Computed values

formula  symmetry  system  theory  remark  result
In2Ga2Bi2AsSb  C2, #5  -  PET-OMat-S (machine-learned potential)  -  bulk modulus 37 GPa
Ti2MoS6  -  2D form, at the lattice parameters of W2MoS6  DFT-HSE06  doubtful: this k-mesh is coarse for a metal  work function φ 5.90 eV